Calculations on Th transport along the coincidence interface of Ir(111) with TaN(0001) of WC type, N-terminated (16:13 surface unit cells, twist angle 13.9°, in-plane strain in TaN of 2.7% and 2.7%) with DFT-PBEsol (remark: the same calculation in r2SCAN missed its lab check; an idealized interface) yield an energy of substitutional Th relative to the lowest-energy Th configuration there of 0.39 eV, an E(Th_Ir + V_Ir pair) − E(most stable Th state there) of 0.00 eV and an energy difference between the Th interstitial or interstitialcy and the most stable state of Th there of 0.65 eV. With RPBE, we obtain for Th diffusion in the fcc Ir matrix, away from grain boundaries (remark: the same calculation in r2SCAN missed its lab check) an energy of substitutional Th relative to the lowest-energy Th configuration there of 0.00 eV and an E(Th_Ir + V_Ir pair) − E(most stable Th state there) of 0.51 eV.